{"compound": "amorphous In-Ga-O with In:Ga = 1:1", "system": "O atom (bonded to 2 In and 1 Ga; 2.98 Å from the defect) at an O vacancy holding one H (charge -1; as H on metal; the missing O was bonded to 3 In and 1 Ga; nearest metals In at 1.6 Å, Ga at 1.7 Å, In at 2.4 Å, In at 2.4 Å and Ga at 3.6 Å)", "method": "r2SCAN", "remark": "not checked against measurements; a learned potential made the glass; metals trap two of the electrons, and in HSE06 such forms are almost never as stable as charge +1; without the cell's charged background, about 0.2 eV higher per unit of positive charge; with the core hole its sign may differ", "initial-state O 1s core-level shift (CLS) from the mean O binding energy in the defect-free film [eV]": -0.25, "initial-state O 1s core-level binding energy shift relative to the same atom in the defect-free structure [eV]": 0.11}
{"compound": "amorphous In-Ga-O with In:Ga = 2:1", "system": "O atom (bonded to 3 In and 1 Ga; 2.56 Å from the defect) at an O vacancy (charge 0; the missing O was bonded to 2 In and 1 Ga; nearest metals Ga at 1.7 Å, In at 1.9 Å, In at 2.4 Å, In at 3.0 Å and Ga at 3.1 Å)", "method": "r2SCAN", "remark": "not checked against measurements; a learned potential made the glass; with the core hole its sign may differ", "initial-state O 1s core-level shift (CLS) from the mean O binding energy in the defect-free film [eV]": 0.38, "initial-state O 1s core-level binding energy shift relative to the same atom in the defect-free structure [eV]": 0.20}
{"compound": "amorphous 2:3:1 indium-gallium-zinc oxide", "system": "O atom (bonded to 2 In and 1 Ga; 3.02 Å from the defect) at an O vacancy holding two H (charge +2; as one H on metal and a hydroxyl; the missing O was bonded to 1 In, 2 Ga and 1 Zn; nearest metals Ga at 1.8 Å, Ga at 2.3 Å, In at 2.4 Å, Zn at 2.8 Å and Ga at 3.4 Å)", "method": "r2SCAN", "remark": "not checked against measurements; a learned potential made the glass; without the cell's charged background, about 0.2 eV higher per unit of positive charge; with the core hole its sign may differ", "initial-state O 1s core-level shift (CLS) from the mean O binding energy in the defect-free film [eV]": -0.46, "initial-state O 1s core-level binding energy shift relative to the same atom in the defect-free structure [eV]": 0.04}
{"compound": "amorphous In-Zn-O with In:Zn = 1:2", "system": "O atom (bonded to 1 In and 3 Zn; 2.96 Å from the defect) at an O vacancy holding one H (charge -1; as H on metal; the missing O was bonded to 2 In and 2 Zn; nearest metals In at 1.9 Å, Zn at 2.1 Å, Zn at 2.1 Å, In at 2.2 Å and Zn at 3.5 Å)", "method": "r2SCAN", "remark": "not checked against measurements; a learned potential made the glass; it may ionize in a larger cell; metals trap two of the electrons, and in HSE06 such forms are almost never as stable as charge +1; without the cell's charged background, about 0.2 eV higher per unit of positive charge; with the core hole its sign may differ", "initial-state O 1s core-level shift (CLS) from the mean O binding energy in the defect-free film [eV]": -0.41, "initial-state O 1s core-level binding energy shift relative to the same atom in the defect-free structure [eV]": -0.06}
{"compound": "amorphous Ga-Zn-O with Ga:Zn = 1:5", "system": "O atom (bonded to 1 Ga and 3 Zn; 2.95 Å from the defect) at interstitial H (charge +1; as a hydroxyl; nearest metals Zn at 2.3 Å, Zn at 2.3 Å, Zn at 2.5 Å, Zn at 2.6 Å and Zn at 2.6 Å)", "method": "r2SCAN", "remark": "not checked against measurements; a learned potential made the glass; without the cell's charged background, about 0.2 eV higher per unit of positive charge; with the core hole its sign may differ", "initial-state O 1s core-level shift (CLS) from the mean O binding energy in the defect-free film [eV]": 0.33, "initial-state O 1s core-level binding energy shift relative to the same atom in the defect-free structure [eV]": 0.30}
{"compound": "amorphous In-Ga-Zn oxide (In:Ga:Zn = 3:2:1)", "system": "O atom (neighbours Ga at 1.88 Å (which has 4 O), Ga at 1.92 Å (4 O), In at 2.21 Å (5 O), In at 2.38 Å (5 O); 2.46 Å from the defect) at an O vacancy holding one H (charge +1; as H on metal; the missing O was bonded to 1 In, 2 Ga and 1 Zn; nearest metals Ga at 1.9 Å, In at 2.4 Å, Zn at 2.5 Å, Ga at 2.6 Å and Ga at 3.5 Å)", "method": "r2SCAN", "remark": "not checked against measurements; a learned potential made the glass; without the cell's charged background, about 0.2 eV higher per unit of positive charge; with the core hole its sign may differ", "initial-state O 1s core-level shift (CLS) from the mean O binding energy in the defect-free film [eV]": 1.28, "initial-state O 1s core-level binding energy shift relative to the same atom in the defect-free structure [eV]": 0.67}
{"compound": "InGaZnO₄ with an amorphous structure", "system": "O atom (bonded to 1 In, 2 Ga and 1 Zn; 2.40 Å from the defect) at an O vacancy holding one H (charge -1; as H on metal; the missing O was bonded to 2 Ga and 1 Zn; nearest metals Ga at 1.4 Å, Zn at 1.9 Å, Ga at 2.3 Å, Ga at 3.0 Å and Zn at 3.4 Å)", "method": "r2SCAN", "remark": "not checked against measurements; a learned potential made the glass; it may ionize in a larger cell; metals trap two of the electrons, and in HSE06 such forms are almost never as stable as charge +1; without the cell's charged background, about 0.2 eV higher per unit of positive charge; with the core hole its sign may differ", "initial-state O 1s core-level shift (CLS) from the mean O binding energy in the defect-free film [eV]": 0.11, "initial-state O 1s core-level binding energy shift relative to the same atom in the defect-free structure [eV]": -0.22}
{"compound": "amorphous In-Ga-Zn oxide (In:Ga:Zn = 1:4:1)", "system": "O atom (bonded to 2 Ga and 1 Zn; 2.99 Å from the defect) at an O vacancy holding one H (charge -1; as H on metal; the missing O was bonded to 1 In, 2 Ga and 1 Zn; nearest metals Ga at 1.7 Å, Zn at 2.1 Å, In at 2.3 Å, Ga at 2.6 Å and Ga at 3.4 Å)", "method": "r2SCAN", "remark": "not checked against measurements; a learned potential made the glass; metals trap two of the electrons, and in HSE06 such forms are almost never as stable as charge +1; includes a lasting rearrangement of the glass; without the cell's charged background, about 0.2 eV higher per unit of positive charge; with the core hole its sign may differ", "initial-state O 1s core-level shift (CLS) from the mean O binding energy in the defect-free film [eV]": -0.24, "initial-state O 1s core-level binding energy shift relative to the same atom in the defect-free structure [eV]": 0.01}